First-principles data

At the RS-DDH level, RbHS (rubidium hydrosulfide) [Cmcm] (-1% biaxial strain in the (001) plane) shows a calculated band gap of 5.65 eV.
According to hybrid DFT (HSE06), HfGeSe4 [I41/a] (+1.2% uniaxial strain along [100]) has a calculated band gap of 0.00 eV.